DFT results

crystal	system	theory	remark	result
Ni-terminated δ-Ni₂Si(100) slab with Cl in a subsurface interstitial position	axes b < a < c, 1.9 Cl atoms/nm², most stable site 2.15 to 4.3 Å deep	r2SCAN+rVV10 on rescaled rev-vdW-DF2 geometries	the same calculation in rev-vdW-DF2 missed its lab check on pure metals; a whole plane shifted sideways, so it may depend on the slab's size; metastable, as a structure with a displaced host atom lies over 1 eV lower	energy relative to Cl on the surface 8.22 eV
surface decomposition of C₂H₅* to C₂H₄* + H* on the Si termination of Mo₅Si₃(110)	-	harmonic transition-state theory on rev-vdW-DF2	this method missed its lab check on barriers	log10 of the forward rate constant in s⁻¹ (200 °C) 1.7; log10 of the forward rate constant in s⁻¹ (300 °C) 3.5; log10 of the forward rate constant in s⁻¹ (400 °C) 4.9; log10 of the backward rate constant in s⁻¹ (300 °C, per site at unit coverages) 0.1